Computed values

| crystal | system | method | remark | result |
|---|---|---|---|---|
| gaseous HfCpF | name: (cyclopentadienyl)fluorohafnium | B2GP-PLYP-D3(BJ)//ωB97X-D3(BJ) | not checked against measurements | AIE 6.44 eV; electron affinity at the fixed neutral geometry 0.59 eV; EA_ad 0.62 eV; VDE of the anion 0.65 eV |
| gaseous BMe2(NHMe) | name: dimethyl(methylamino)borane | CCSD(T)//ωB97X-D3(BJ) | not checked against measurements | AIE 9.10 eV |
| gaseous NbI5 | name: niobium pentaiodide | B2GP-PLYP-D3(BJ)//ωB97X-D3(BJ) | not checked against measurements | ionization energy (adiabatic, cation rearranged) 7.99 eV; EA_ad 3.17 eV |
| gaseous (SiMe2OMe)2O | name: 1,3-dimethoxytetramethyldisiloxane | PBE0-D3(BJ)//ωB97X-D3(BJ) | not checked against measurements | ionization energy (adiabatic, cation rearranged) 8.34 eV |
| gaseous Pt(MeCp) | name: (methylcyclopentadienyl)platinum | ωB97M-V//ωB97X-D3(BJ) | - | AIE 6.69 eV |
| gaseous GeF4 | name: germanium tetrafluoride | CCSD(T)//ωB97X-D3(BJ) | not checked against measurements | AIE 15.08 eV; electron affinity at the fixed neutral geometry 0.15 eV; EA_ad 1.23 eV; VDE of the anion 3.61 eV |
| gaseous CrBr3 | name: chromium tribromide | PBE0-D3(BJ)//ωB97X-D3(BJ) | not checked against measurements; a ground state's spin is unsure | AIE 9.74 eV |
| gaseous SnOF | name: fluorooxotin | B2GP-PLYP-D3(BJ)//ωB97X-D3(BJ) | not checked against measurements; a ground state's spin is unsure | AIE 9.99 eV |
| gaseous CF3CFCF2I | - | ωB97M-V//ωB97X-D3(BJ) | not checked against measurements | ionization energy (adiabatic, cation rearranged) 8.32 eV |
| gaseous IrBr3 | name: iridium tribromide | B2GP-PLYP-D3(BJ)//ωB97X-D3(BJ) | not checked against measurements; a ground state's spin is unsure | AIE 8.90 eV; EA_ad 3.30 eV; VDE of the anion 3.52 eV |
| gaseous Si(SiH3) | name: (silyl)silicon | r2SCAN-D4//ωB97X-D3(BJ) | - | AIE 7.88 eV |
| gaseous Mo(EtCp)2 | name: bis(ethylcyclopentadienyl)molybdenum | B2GP-PLYP-D3(BJ)//ωB97X-D3(BJ) | this method's mean absolute error is over its lab check's limit | AIE 5.70 eV |
| gaseous AlF2(NH2) | name: amidodifluoroaluminium | r2SCAN-D4//ωB97X-D3(BJ) | not checked against measurements | AIE 10.04 eV; EA_ad 0.44 eV; VDE of the anion 1.37 eV |
| gaseous CoBr2 | name: cobalt dibromide | CCSD(T)//ωB97X-D3(BJ) | not checked against measurements; a ground state's spin is unsure | AIE 10.18 eV |
| gaseous AlI2 | name: aluminium diiodide | r2SCAN-D4//ωB97X-D3(BJ) | - | AIE 7.30 eV |
| gaseous CoI2 | name: cobalt diiodide | r2SCAN-D4//ωB97X-D3(BJ) | not checked against measurements; a ground state's spin is unsure | AIE 8.83 eV |
| gaseous PtBr2 | name: platinum dibromide | ωB97M-V//ωB97X-D3(BJ) | not checked against measurements; a ground state's spin is unsure | AIE 10.10 eV |
| gaseous Mg(OtBu) | name: (tert-butoxo)magnesium | ωB97M-V//ωB97X-D3(BJ) | not checked against measurements | ionization energy (adiabatic, cation rearranged) 6.98 eV |
| gaseous TaF5(OH2) | name: aquapentafluorotantalum | B2GP-PLYP-D3(BJ)//ωB97X-D3(BJ) | not checked against measurements | ionization energy (adiabatic, cation rearranged) 11.87 eV; electron affinity at the fixed neutral geometry 0.22 eV; EA_ad 0.58 eV; VDE of the anion 1.82 eV |
| gaseous ZnFCl | name: chlorofluorozinc | ωB97M-V//ωB97X-D3(BJ) | not checked against measurements | AIE 12.01 eV; electron affinity at the fixed neutral geometry 0.18 eV; EA_ad 1.01 eV; VDE of the anion 2.25 eV |
| gaseous Ni(CO)(PH3) | name: carbonyl(phosphine)nickel | CCSD(T)//ωB97X-D3(BJ) | not checked against measurements; a large triples correction | AIE 7.09 eV |
| gaseous TiI | name: titanium monoiodide | r2SCAN-D4//ωB97X-D3(BJ) | not checked against measurements | AIE 6.90 eV; EA_ad 1.01 eV |
| gaseous AlF2Br | name: bromodifluoroaluminium | r2SCAN-D4//ωB97X-D3(BJ) | - | AIE 11.27 eV |
| gaseous OBr2 | name: oxygen dibromide | CCSD(T)//ωB97X-D3(BJ) | - | AIE 10.19 eV |